Calculated properties

Q: What does r²SCAN give for tetragonal V₇Co intermetallic [I4/mmm, No. 139]?
A: The PDOS(EF) of vanadium 3d orbitals per eV per atom of V is 0.83 and the PDOS(EF) of cobalt 3d orbitals per eV per atom of Co is 0.47.

Q: What does r²SCAN give for Hf3Zr4Co2 [C2/m]?
A: The real part of the dielectric constant at a wavelength of 633 nm is 0.58 and the ε″(633 nm) is 22.

Q: What does r²SCAN give for monoclinic barium rhodium arsenide (BaRh₃As₂) [C2/m, No. 12]?
A: The ε2^inter(3 eV) is 9.9 and the ε2^inter(5 eV) is 6.1.

Q: What does r²SCAN give for orthorhombic titanium gallium carbide (Ti₃GaC) [Cmmm, No. 65]?
A: The n(Ti 3d) per atom summed over filled states is 2.8, the occupied Ti 3d band centre relative to EF is -2.12 eV, the n(Ga 4s) per atom summed over filled states is 1.2, the occupied Ga 4s band centre relative to EF is -6.86 eV, the n(Ga 4p) per atom summed over filled states is 2.6 and the occupied Ga 4p band centre relative to EF is -2.49 eV.

Q: What does r²SCAN+rVV10 give for tetragonal cesium gold iodide (Cs₅AuI₄) [I4/m, No. 87]?
A: The me* in the ab plane is 12 m_0 and the electron effective mass along c is 0.42 m_0.

Task: estimate the r²SCAN result for SrAg9Al2 [I41/amd].
Answer: magnitude of the Al quadrupole coupling constant 3.91 MHz and frequency of the uppermost Al NQR line 1.06 MHz

Task: estimate the r²SCAN+rVV10 result for cubic rubidium silver zirconium selenide (RbAg₃ZrSe₄) [P-43m, No. 215].
Answer: electron density-of-states effective mass 0.30 m_0, effective density of states in the conduction band at 300 K 4.1e+18 cm⁻³, ΔE to next CB 1.22 eV, hole effective mass 0.86 m_0, m*_DOS,h 2.1 m_0 and valence band effective density of states Nv at 300 K 7.8e+19 cm⁻³

Q: What does r²SCAN give for orthorhombic SrPd₃Al₂ intermetallic [Cmcm, No. 63]?
A: The ħω_p (intraband, unscreened) is 3.76 eV, the lowest bare plasma energy over all polarisations is 2.98 eV, the LSPR quality factor −ε′/ε″ (λ = 633 nm) is 0.90, the absorptance averaged over the solar spectrum in the opaque limit is 35 %, the luminous transmittance of a 10 nm thick film is 36 % and the hyperbolic bandwidth is 0.00 eV.

Task: estimate the r²SCAN result for orthorhombic YNi₃Rh₂ intermetallic [Cmmm, No. 65].
Answer: ε2^inter(3 eV) 13 and ε2^inter(5 eV) 5.6

Task: estimate the r²SCAN result for LaBS3 [P21/m].
Answer: magnitude of the B quadrupole coupling constant 2.41 MHz and frequency of the uppermost B NQR line 1.20 MHz

Q: What does r²SCAN give for Sr2BiPdO6 [P21/c]?
A: The magnitude of the Bi quadrupole coupling constant is 30.2 MHz and the frequency of the uppermost Bi NQR line is 4.84 MHz.

Task: estimate the r²SCAN+rVV10 result for Ba4OSe2S [Imma].
Answer: mean atomic volume 31.2 Å³/atom